First-principles data

formula	symmetry	functional	unscreened plasma energy of free electrons [eV]	plasmonic quality −ε1/ε2 at 633 nm	sunlight absorbed by an opaque piece [%]	daylight through a 10 nm film [%]	mean interband ε2 from 800 to 2500 nm
CoCrPt2	I4/mmm	DFT-r2SCAN	4.14	0.35	34	18	55